DFT results

According to r²SCAN, Mn migration along the Ti-terminated Cu(111)/TiN(111) coincidence interface (surface cell ratio 4:3, misorientation 30°, ε1 = -2.4% and ε2 = -2.4% in TiN) (remark: this method missed its lab check; an idealized interface; may depend on the cell's width) has a ΔE<sub>int</sub> for Mn (interstitial or interstitialcy, relative to the most stable Mn state there) of 0.88 eV.